Simulation summary

| Crystal | Symmetry | Case | Theory | Theoretical E_g [eV] |
|---|---|---|---|---|
| BeTe2Zn | P3m1 | (11-20) slab, film 4.1 angstroms in thickness | DFT-HSE06 | 3.72 |